Calculated properties

Within rMS-RPBEl, Cr2SnC (R3m, rhombohedral) is found to have a ΔHf of 0.12 eV/atom.

Within rev-vdW-DF2, SO2 (Aea2, orthorhombic) (+2% uniaxial strain along [010]) is found to have an effective mass of electrons of 2.59 m_e.